Neutral As on the Sb site (As<sub>Sb</sub>) (next to 4 Ga) in Ga<sub>5</sub>In<sub>2</sub>As<sub>2</sub>Sb<sub>5</sub> in Imm2 (28-atom cell, from the pure elements) was studied in PBEsol, where its ΔE<sub>f</sub> equals -0.19 eV.
Neutral interstitial H (H<sub>i</sub>) in Mo<sub>3</sub>WSe<sub>7</sub>Te in Pm (24-atom cell, from the pure elements) was studied in r2SCAN+D3(BJ), where its ΔE<sub>f</sub> equals 1.01 eV.